[r2SCAN+U] NaMnBO3 [C2/c]: electron effective mass = 0.51 electron masses